With HSE06, we obtain for Os<sub>Ga</sub> in monoclinic gallium sesquioxide (charge +2, spin 3/2, on the Ga site with 6 O at a mean 2.00 Å, about Cs symmetry, nucleus: Ga with 4 O at 1.81 to 1.93 Å, 3.47 Å from the atom with the most spin, mean of 2 alike) a quadrupole coupling eQVzz/h of ⁶⁹Ga of 29.6 MHz, a field-gradient asymmetry η of 0.17, a net spin on the atom (in its Voronoi cell) of 0.004 electrons, a net s spin on the atom (in its PAW sphere) of 0.001 electrons, a net p spin on the atom (in its PAW sphere) of 0.002 electrons and a net d spin on the atom (in its PAW sphere) of 0.001 electrons.

With DD-PBE0 on HSE06 geometries, we obtain for Nb<sub>Ga</sub> in hexagonal gallium mononitride (charge +1, spin 1/2, about C1 symmetry, nucleus: Ga with 4 N at 1.94 to 1.97 Å, 3.29 Å from the atom with the most spin) a quadrupole coupling eQVzz/h of ⁶⁹Ga of 8.93 MHz and a net spin on the atom (in its Voronoi cell) of 0.011 electrons.